pristine Cu2O(111), S atom (bonded to H and C, and to Cu of the surface) of intact adsorbed EtSH, surface coverage 0.81 nm⁻²; r2SCAN on r2SCAN+rVV10 geometries (remark: another termination may be more stable; the surface is metastable, as it has a lower form); S Bader charge (ground state): 0.01 e